Σ39 (111) twist grain boundary in fcc Rh by RPBE (remark: not checked against measurements) -> work of separation 3.06 J/m^2